Calculated properties

At the DFT (LDA) level, ZnWO4 in C2/c shows a computed energy gap of 3.03 eV.
According to PW91, L10 PtZn has a density of electronic states g(E) within roughly 0.2 eV on either side of the Fermi level of 0.227 states/eV per atom and an average band velocity magnitude at EF of 11.02 10⁵ m/s.
According to DFT-PBEsol, HfSi₂Ti in P2₁/m has a cell volume per atom of 15.7 Å³ per atom.
According to PBE+U, RbK2Cr8O17 in Cm has a computed Eg sampled on the k-grid (possibly larger than the full-zone gap, set to 0 when less than 0.1 eV) of 0.00 eV.
At the DFT-PBEsol level, AgNi in Pm3̄m shows a formation energy of 0.30 eV/atom.
At the SCAN level, manganese thiophosphate in C2/m (remark: not the ground state; doubtful: it includes the strain energy of another functional's geometry) shows a formation energy of -0.66 eV/atom.
At the DFT-PBEsol level, TaVO5 in Cmmm shows a formation energy of -2.38 eV/atom.
According to PET-MAD-S 1.6 (machine-learned potential), GaAlBAs3 in P3m1 has a formation energy of -0.19 eV/atom.
At the PET-OMat-S (machine-learned potential) level, HfNb₂O₈W in Cmm2 shows a shear modulus (VRH average) of 74.28 GPa and a Young's modulus (Voigt–Reuss–Hill average) of 198.7 GPa.
At the DFT-PBE level, O₆PbSn₂Sr in I4̄2m (uniaxially strained by -1.5% along [110]) shows a cell volume per atom of 13.8 Å³ per atom.
According to PET-OMat-S+D3(BJ) (machine-learned potential), Nb₂Sb₃Ta in Cm (remark: without LO-TO splitting) has a highest phonon wavenumber at q = 0 (without LO–TO splitting) of 250 cm⁻¹.
According to DFT-PBE, a two-dimensional crystal of AsGaSe₂Te (lattice parameters set to ScAsSe₂Te values) has a computed smallest valence-to-conduction band gap at the same k-point of 1.145 eV.